the bond scission of adsorbed IrO3 that gives IrO2* and O* on iridium (100) was studied in RPBE//rev-vdW-DF2 (remark: no saddle, as the path falls straight to the products), where its proposed-path barrier height above the adsorbed initial state equals 0.06 eV.
Si2H6* → SiH3SiH2* + H* on the Si-terminated TaSi2(10-12) surface with 7.9 CH3O/nm² preadsorbed (1.53 nm² of surface per periodic cell) was studied in rev-vdW-DF2 (remark: this method missed its lab check on clean surfaces' barriers; the surface itself rearranges; the layer rearranges into a lower form than its reference; an adsorbed state may be short-lived; it may split as it lands; the layer has a lower arrangement that the search missed; counts from the reactant's rearranged layer; the top may be too high, as its layer is in a higher form than the reactant's; the search may have missed a lower arrangement of the layer; may include a further rebuilding of the surface; the barrier may be far too high, as the top wasn't joined to the reactant; no saddle, as the path falls straight to the products), where its proposed-path barrier height above the adsorbed initial state equals 0.68 eV.
Within optB88-vdW//rev-vdW-DF2, the reaction Al(C2H5)2(dmap)* → Al(C2H5)2* + dmap* on Al-terminated θ-CuAl2(001) (dmap: 1-dimethylamino-2-propoxide) (remark: the same calculation in rev-vdW-DF2 missed its lab check; no saddle, and the path may rise further) is found to have a proposed-path barrier height above the adsorbed initial state of 0.64 eV and an Ea,app along the proposed path (gas-phase reactant as reference) of -1.29 eV.
the reaction Al(CH3)2(Cp)* → Al(CH3)2* + (Cp)* on Al/Ni-terminated NiAl(110) was studied in optB88-vdW//rev-vdW-DF2 (remark: the same calculation in rev-vdW-DF2 missed its lab check; an adsorbate's ring lies on the surface, and has nearly left its metal; no saddle was found on the path), where its proposed-path barrier height above the adsorbed initial state equals 0.01 eV.
Within rev-vdW-DF2, the dissociation of adsorbed CO into adsorbed C and O atoms on Mo(321) with 9.0 preadsorbed CO per nm² (1.11 nm² of surface per periodic cell) (remark: this method missed its lab check on clean surfaces' barriers; the surface itself rearranges; the layer rearranges into a lower form than its reference; the layer has a lower arrangement that the search missed; counts from the reactant's rearranged layer; the search may have missed a lower arrangement of the layer; no saddle was found on the path) is found to have a proposed-path barrier height above the adsorbed initial state of 0.00 eV.
the reaction RuO3* → RuO2* + O* on Al/Ru-terminated RuAl(110) was studied in rev-vdW-DF2 (remark: this method missed its lab check; the barrier may be far too high, as the top wasn't joined to the reactant; no saddle, as the path falls straight to the products), where its proposed-path barrier height above the adsorbed initial state equals 0.36 eV and its Ea,app along the proposed path (gas-phase reactant as reference) equals -5.00 eV.
Within optB88-vdW//rev-vdW-DF2, the reaction SiH2Cl* → SiHCl* + H* on Sc/Si-terminated ScSi(010) (axes c < a < b) (remark: the same calculation in rev-vdW-DF2 missed its lab check; the barrier may be far too high, as the top wasn't joined to the reactant; no saddle, as the path falls straight to the products) is found to have a proposed-path barrier height above the adsorbed initial state of 0.56 eV.
the dissociation of MoO(HCl)(NH)* into MoO(NH)* and HCl* on Mo/N-terminated β-Mo2N(001) was studied in r2SCAN+rVV10//rev-vdW-DF2 (remark: the same calculation in rev-vdW-DF2 missed its lab check; the program warned about an electronic state; no saddle was found on the path), where its proposed-path barrier height above the adsorbed initial state equals 0.42 eV.
the reaction Rh(C2H4)2(Cp)* → Rh(C2H4)2* + (Cp)* on Rh(211) precovered with 11.2 H per nm² (1.78 nm² of surface per periodic cell) was studied in rev-vdW-DF2 (remark: this method missed its lab check on clean surfaces' barriers; an adsorbate's ring lies on the surface, and has nearly left its metal; an adsorbed state may be short-lived; no saddle, as the path falls straight to the products), where its proposed-path barrier height above the adsorbed initial state equals 0.20 eV.
Within rev-vdW-DF2, the surface step SiH3N(CH3)2* → N(CH3)2* + SiH3* on Si-terminated C54-TiSi2(111) with a preadsorbed CH3 coverage of 8.8 nm⁻² (1.36 nm² of surface per periodic cell) (remark: this method missed its lab check on clean surfaces' barriers; the surface itself rearranges; an adsorbed state may be short-lived; it may split as it lands; the barrier may be far too high, as the path may not begin at the reactant's lowest pose; the layer rearranges into a higher form than its reference, and a lower one may exist; may include a further rebuilding of the surface; the barrier may be far too high, as the top wasn't joined to the reactant; no saddle, as the path falls straight to the products) is found to have a proposed-path barrier height above the adsorbed initial state of 2.13 eV.
Within RPBE//rev-vdW-DF2, the reaction SiH2SiH* → SiH2* + SiH* on Co/Si-terminated CoSi2(110) (remark: the barrier may be far too high, as the path may not begin at the reactant's lowest pose; no saddle, as the path falls straight to the products) is found to have a proposed-path barrier height above the adsorbed initial state of 0.72 eV.
Within r2SCAN+rVV10//rev-vdW-DF2, the reaction Si3H8* → SiH3SiH2SiH2* + H* on Si-terminated NbSi2(10-12) precovered with 9.1 Cl per nm² (1.53 nm² cell) (remark: the same calculation in rev-vdW-DF2 missed its lab check on clean surfaces' barriers; the surface itself rearranges; an adsorbed state may be short-lived; it may split as it lands; the layer has a lower arrangement that the search missed; the layer rearranges into a higher form than its reference, and a lower one may exist; the search may have missed a lower arrangement of the layer; may include a further rebuilding of the surface; the barrier may be far too high, as the top wasn't joined to the reactant; getting through the layer probably has a higher barrier; no saddle, as the path falls straight to the products; further bonds break past the saddle) is found to have a proposed-path barrier height above the adsorbed initial state of 0.67 eV.